Simulation summary

Ga2In5PSb6 [#8], neutral Ga_In defect (site 1 of 5), supercell size: 42 atoms, reference: pure elements | SevenNet-0 (machine-learned potential) | ΔE_f: -0.11 eV
Co2Fe2Ni3Pt [#25], neutral V_Co defect (next to 2 Co, 4 Fe, 4 Ni and 2 Pt), supercell size: 32 atoms, reference: pure elements | r2SCAN | ΔE_f: 1.73 eV
CuTi2O5 [C2/c], neutral O vacancy (2-fold site), 32-atom cell, from the pure elements | MACE-MPA-0 (machine-learned potential) | ΔE_f: 3.18 eV
Al3Fe4V [#123], neutral Vac_Al defect (site 1 of 2), supercell size: 32 atoms, reference: pure elements | PET-OMat-S (machine-learned potential) | ΔE_f: 3.26 eV
AlCrLa3S7 [#173], neutral V_S defect (site 2 of 3), supercell size: 24 atoms, reference: pure elements | r2SCAN+rVV10 | ΔE_f: 3.89 eV
Zr5RhZn4 [P4/mmm], neutral B interstitial, 40-atom cell, from the pure elements | BEEF-vdW (remark: doubtful: it includes the strain energy of another functional's geometry) | ΔE_f: 0.16 eV
BaAuSn [Imm2], neutral O interstitial, 24-atom cell, from the pure elements | TM (remark: doubtful: it includes the strain energy of another functional's geometry) | ΔE_f: -3.16 eV
Ga3Rh4Sc [#166], neutral V_Ga defect (14-fold site), supercell size: 32 atoms, reference: pure elements | r2SCAN | ΔE_f: 2.12 eV
Cd2S3Se3Zn4 [#156], neutral Zn_Se defect (site 1 of 3), supercell size: 48 atoms, reference: pure elements | PBEsol | ΔE_f: 4.09 eV
Mn3Nb2Pt [#166], neutral Mn_Pt defect, supercell size: 24 atoms, reference: pure elements | r2SCAN (remark: doubtful) | ΔE_f: 0.06 eV
BaSr2AlO [Pmmm], neutral O vacancy, 30-atom cell, from the pure elements | HSE06 (remark: doubtful: it includes the strain energy of another functional's geometry) | ΔE_f: 6.03 eV
HfTa3Nb2N6 [P3m1], neutral Nb vacancy (site 2 of 2), 48-atom cell, from the pure elements | HSE06 (remark: doubtful: it includes the strain energy of another functional's geometry) | ΔE_f: 2.95 eV